Within r²SCAN+rVV10, the R3̄m YOF(0001)/Pm3̄m RuAl(111) interface (remark: this method missed its lab check) is found to have a static permittivity of the film's bulk crystal along the normal of 11.3 and an electronic permittivity of the film's bulk crystal along the normal of 3.11. the Pbca HfO₂(011)/Fm3̄m Au(111) interface was studied in r²SCAN+rVV10 (remark: this method missed its lab check), where its static permittivity of the film's bulk crystal along the normal equals 19.6 and its electronic permittivity of the film's bulk crystal along the normal equals 4.79. Within r²SCAN+rVV10, the P6₃mc AlN(112̄0)/Im3̄m Ta(100) interface (remark: this method missed its lab check) is found to have a static permittivity of the film's bulk crystal along the normal of 7.74 and an electronic permittivity of the film's bulk crystal along the normal of 4.19. Within r²SCAN+rVV10, P63/mmc BN(0001) on Fm-3m Au(111) (remark: this method missed its lab check) is found to have a static permittivity of the film's bulk crystal along the normal of 3.34 and an electronic permittivity of the film's bulk crystal along the normal of 2.77. Within r²SCAN+rVV10, Fm-3m CaF2(111) on Fm-3m Ag(111) (remark: this method missed its lab check) is found to have a static permittivity of the film's bulk crystal along the normal of 7.05 and an electronic permittivity of the film's bulk crystal along the normal of 2.20. Within r²SCAN+rVV10, the Pnma LaLuO₃(100)/P6̄m2 WN(101̄2) interface (remark: this method missed its lab check) is found to have a static permittivity of the film's bulk crystal along the normal of 25.0 and an electronic permittivity of the film's bulk crystal along the normal of 4.44. Within r²SCAN+rVV10, the Fm3̄m CaF₂(111)/Im3̄m Fe(111) interface (remark: this method missed its lab check) is found to have a static permittivity of the film's bulk crystal along the normal of 7.05 and an electronic permittivity of the film's bulk crystal along the normal of 2.20. Within r²SCAN+rVV10, the Fm3̄m ZrO₂(110)/Im3̄m W(110) interface (remark: this method missed its lab check) is found to have a static permittivity of the film's bulk crystal along the normal of 37.8 and an electronic permittivity of the film's bulk crystal along the normal of 5.33. the I4₁/amd HfSiO₄(101)/Fm3̄m Cu(100) interface was studied in r²SCAN+rVV10 (remark: this method missed its lab check), where its static permittivity of the film's bulk crystal along the normal equals 11.4 and its electronic permittivity of the film's bulk crystal along the normal equals 3.77. the P4₁2₁2 TeO₂(101)/Im3̄m Nb(100) interface was studied in r²SCAN+rVV10 (remark: this method missed its lab check), where its static permittivity of the film's bulk crystal along the normal equals 21.9 and its electronic permittivity of the film's bulk crystal along the normal equals 5.22. Within r²SCAN+rVV10, Pnma YF3(010) on Im-3m W(110) (remark: this method missed its lab check) is found to have a static permittivity of the film's bulk crystal along the normal of 8.93 and an electronic permittivity of the film's bulk crystal along the normal of 2.59. the P4/nmm LaOBr(001)/Fm3̄m Au(100) interface was studied in r²SCAN+rVV10 (remark: this method missed its lab check), where its static permittivity of the film's bulk crystal along the normal equals 11.1 and its electronic permittivity of the film's bulk crystal along the normal equals 4.27.